Computed values

GLLB-SC run on Be2YN2Cl in #187, (0001) biaxial strain, ε = +1.6% finished: CBM effective mass = 1.21 m_0
PBE+D3(BJ) run on HfZrSn2S8 in Pm, -1% biaxial strain in the (001) plane finished: CBM effective mass = 0.70 m_0
DFT (r2SCAN) run on Ti3SiC4 in #215, keeping the Sn3SiC4 lattice finished: CBM effective mass = 0.63 m_0
r²SCAN+rVV10 run on Sc2Ge2Te5 in #164, (0001) biaxial strain, ε = -1% finished: CBM effective mass = 0.53 m_0